First-principles data

| Crystal | Symmetry | System | Method | Remark | Result |
|---|---|---|---|---|---|
| TaMoS3Se | R3m | neutral selenium-on-sulfur antisite (site 2 of 3), supercell of 24 atoms | vdW-DF3-opt1 | doubtful: the cells may differ in a second way, such as a distortion that only some of them made, so their differences needn't come from the stated change | density of states within about 0.4 eV of the Fermi level 0.358 states/eV per atom |
| Ga5AlN4P2 | R3 | - | GW (G₀W₀@r2SCAN) | - | computed widest gap near the Fermi level 1.563 eV; computed gap between filled and empty levels 1.563 eV |
| SnGeBi4Te8 | - | ultrathin sheet | N12 | - | electron affinity 3.99 eV |
| La3AgAl3Ge2 | P31m | - | rMS-RPBEl | - | density of states within about 0.4 eV of the Fermi level 0.440 states/eV per atom |
| IrRhAl4 | C2/m | - | MACE-MPA-0 (machine-learned potential) | - | bulk modulus 175 GPa |
| SnZrO3 | R-3 | ultrathin sheet, 1L nanosheet | rVV10 | - | ionization energy 5.61 eV |
| NiCu2(0001) | P-3m1 | d_slab = 18.4 Å | r2SCAN meta-GGA | - | work function 4.92 eV |
| ZrInSb2 | Amm2 | titanium incorporated on the zirconium sublattice, 1 out of 6 | HSE06 hybrid DFT | - | density of states within about 0.4 eV of the Fermi level 0.284 states/eV per atom |
| ErAu4 | I4/m | (110) surface, 9.4 Å film | DFT (PBEsol) | - | work function 4.91 eV |
| RbSrCl3 | Pnma | - | r2SCAN+SOC | doubtful: it includes the strain energy of another functional's geometry | energy of formation -2.61 eV/atom |
| La2Pt8Cu2AlGa3 | Pm | - | r2SCAN meta-GGA | - | density of states within about 0.4 eV of the Fermi level 0.396 states/eV per atom; energy of mixing from LaPt4CuAl2 and LaPt4CuGa2 in the R-3m structure -0.754 meV/atom |
| gamma2-Mn5Al8 | R3m | tungsten incorporated on the manganese sublattice (next to 7 Al and 5 Mn), 1 out of 10 | HSE06 hybrid DFT | - | density of states within about 0.4 eV of the Fermi level 0.351 states/eV per atom; spin polarisation near the Fermi level -16.18 %; net spin moment of the cell 29.76 μB; largest spin moment on one atom 3.727 μB |
| Nb2CN(100) | Imm2 | d_slab = 8.9 Å | DFT (PBEsol) | - | work function 4.04 eV |
| In4GeSb2S | Fmm2 | - | HSE06 hybrid DFT | - | computed band gap 0.22 eV |
| YSc2 | P-3m1 | - | DFT (PBEsol) | - | density of states within about 0.4 eV of the Fermi level 1.657 states/eV per atom |
| TaMoSe4 | Pmma | - | HSE06+D3(BJ) | doubtful: it includes the strain energy of another functional's geometry | energy of formation -0.81 eV/atom |
| MnCoGa(100) | I4mm | d_slab = 4.4 Å | PBEsol+DMFT | - | largest lasting moment of a d shell in the paramagnet 3.800 μB; largest instantaneous moment of a d shell 3.895 μB |
| RuRhAl2 | Fm-3m | neutral aluminum-on-rhodium antisite, supercell of 32 atoms | r2SCAN meta-GGA | doubtful | density of states within about 0.4 eV of the Fermi level 0.226 states/eV per atom |
| CuFeCl3Br | P1 | neutral Fe-on-Cu antisite, 24-atom cell | HSEsol | - | computed gap between filled and empty levels 0.768 eV; net spin moment of the cell 3 μB; largest spin moment on one atom 3.943 μB |
| SrYCuS3(010) | P21/m | d_slab = 5.8 Å | DFT (PBEsol) | - | ionization energy 4.44 eV |
| stannite Ag2ZnSnS4 | - | platinum incorporated on the silver sublattice, 1 out of 8 | SevenNet-0 (machine-learned potential) | - | substitution energy 0.10 eV |
| Fe5Ni6Si | C2/m | - | DFT (PBEsol) | - | lattice constant a 12.10 Å; lattice constant b 4.926 Å; lattice constant c 4.300 Å |
| Zn2Al3 | P-3m1 | - | DFT (PBEsol) | - | volume 15.5 Å³/atom |
| HfZr3NbS10 | P3m1 | - | TM | - | density of states within about 0.4 eV of the Fermi level 0.218 states/eV per atom |